DFT-r2SCAN predicts that Li2Ti7Nb6O30 (P3) (-1.5% uniaxial strain along [1-100]) (remark: doubtful: the cell isn't fully relaxed) has an average volume per atom of 11.7 A^3/atom.
DFT-PBEsol gives CrInTe4 (P2/m) (-3% uniaxial strain along [010]) an average volume per atom of 27.0 A^3/atom.